[r2SCAN+rVV10] adsorbate-free 2×1-reconstructed Si(001) surface in a 4-dimer simulation cell, reaction GeH4(g) → GeH3* + H* (dissociative adsorption) at the two atoms of one dimer (bare Si and bare Si), 1.18 nm² cell: TS distance between the Ge and Si atoms that become bonded = 2.96 Å, TS distance between the H and Si atoms that become bonded = 1.60 Å, TS bond length of the Ge–H bond that is cleaved = 1.81 Å, lower-bound estimate of the transition structure's imaginary frequency = 214 1/cm